First-principles data

formula & symmetry & system & method & remark & result \\
\hline
LiZrPdIn & F$\bar{4}$3m, no. 216 & - & mBEEF & - & theoretical widest gap near the Fermi level 0.666 eV; theoretical gap between filled and empty levels 0.666 eV \\
L12 FePd$_3$ & - & Ni$_\text{Fe}$, sublattice concentration 1/8 & r2SCAN & doubtful: it includes the strain energy of another functional's geometry & substitution energy 0.68 eV \\
TiRuRhIn & F$\bar{4}$3m, no. 216 & neutral Ti$_\text{In}$, supercell of 32 atoms & HSE12s & - & density of states within about 0.4 eV of the Fermi level 0.344 states/eV per atom \\
Sr$_3$Ag$_2$Fe$_2$O$_5$S$_2$ & I4/mmm, no. 139 & neutral V$_\text{Fe}$, vs. pure elements, 28 atoms/cell & WC & not the ground state; doubtful: it includes the strain energy of another functional's geometry & formation energy 2.50 eV \\
(0001)-oriented EuCd$_2$Sb$_2$ surface & P$\bar{3}$m1, no. 164 & film thickness 14.9 Å & r2SCAN & - & spin polarisation near the Fermi level 95.76 %; largest spin moment on one atom 6.963 μB \\
RbGeO$_6$I & P312, no. 149 & neutral Rb$_\text{i}$, vs. pure elements, 27 atoms/cell & AM05 & doubtful: it includes the strain energy of another functional's geometry & formation energy -0.72 eV \\
HfTa3C2 & P63/mmc & neutral O interstitial, 48-atom cell & PBEsol & - & density of states within about 0.4 eV of the Fermi level 0.541 states/eV per atom \\
Pd$_2$AgZn & Fm$\bar{3}$m, no. 225 & Fe$_\text{Pd}$, sublattice concentration 1/16 & HSE06 & - & density of states within about 0.4 eV of the Fermi level 0.206 states/eV per atom; spin polarisation near the Fermi level 2.01 %; net spin moment of the cell 2.933 μB; largest spin moment on one atom 3.244 μB \\
CaF2 & P-62m & neutral F vacancy (11-fold site), 54-atom cell, Ca-rich & HSE06 & - & formation energy 0.70 eV \\
La$_2$GdAl$_3$F$_{18}$ & Immm, no. 71 & - & SevenNet-0 (machine-learned potential) & - & formation energy -3.80 eV/atom \\
(010)-oriented CdZn$_4$S$_5$ surface & Imm2, no. 44 & film thickness 9.6 Å & HISS & doubtful: it includes the strain energy of another functional's geometry & surface energy 0.50 J/m2 \\
HfNiZn$_{11}$ & P$\bar{1}$, no. 2 & neutral C$_\text{i}$, supercell of 26 atoms & PBEsol & - & density of states within about 0.4 eV of the Fermi level 0.280 states/eV per atom \\